compound & symmetry & theory & ratio of POP to total scattering rate for electrons in the pristine crystal at T = 300 K [%] & best-to-worst-axis S²σ ratio at 300 K from AMSET, at the electron concentration that maximizes the best-axis S²σ & AMSET-calculated best-axis power factor (PF) at 300 K, maximized over electron concentration [μW/(cm K²)] & electron conductivity σn at 300 K (10¹⁹ electrons/cm³, AMSET) [S/cm] & electron drift mobility μ computed using AMSET at a carrier density of 10¹⁹ cm⁻³ and 300 K [cm²/(V s)] \\
\hline
kesterite Ag2ZnGeS4 & I-4, tetragonal & AMSET without the carriers' screening of phonons (r2SCAN's bands fitted to HSE06's, with spin-orbit coupling) & 82 & 1.0 & 3.1 & 207 & 129 \\
Bi3ScSe6 & P2_1/m, monoclinic & AMSET without the carriers' screening of phonons (r2SCAN's bands fitted to HSE06's, with spin-orbit coupling) & 87 & 20.0 & 9.7 & 41 & 25 \\
ordered ZnSiSb0.5As1.5 & C2, monoclinic & AMSET without the carriers' screening of phonons (r2SCAN's bands fitted to HSE06's, with spin-orbit coupling) & 95 & 1.7 & 13.9 & 640 & 399 \\
chalcopyrite cadmium tin phosphide & I-42d, tetragonal & AMSET without the carriers' screening of phonons (r2SCAN's bands fitted to HSE06's, with spin-orbit coupling) & 94 & 1.0 & 7.0 & 1082 & 675 \\
Ba3CeS7 & Imm2, orthorhombic & AMSET without the carriers' screening of phonons (r2SCAN's bands fitted to HSE06's, with spin-orbit coupling) & 91 & 9.9 & 1.7 & 1 & 0.0 \\
Ga2SiTe & I-42d, tetragonal & AMSET without the carriers' screening of phonons (r2SCAN's bands fitted to HSE06's, with spin-orbit coupling) & 85 & 1.2 & 61.9 & 221 & 138 \\
alpha-scandium oxyhydroxide & - & AMSET without the carriers' screening of phonons (r2SCAN's bands fitted to HSE06's, with spin-orbit coupling) & 92 & 3.1 & 15.7 & 12 & 7 \\